Simulation summary

When a Cu_Al center in α-Al2O3 (R-3c, rhombohedral) (charge state 0, 2 unpaired spins, defect concentration 1e20 cm⁻³, isotropic average) is calculated with r2SCAN + T-matrix and Boltzmann transport (remark: this method missed its lab check; leaves out scattering by the defect's spin or reorientation), the 300 K lattice thermal conductivity with phonon MFPs boundary-limited to 20 nm is 12.1 W/(m K), the 300 K lattice thermal conductivity with phonon MFPs boundary-limited to 100 nm is 19.7 W/(m K) and the 300 K lattice thermal conductivity with phonon MFPs boundary-limited to 1000 nm is 29.0 W/(m K).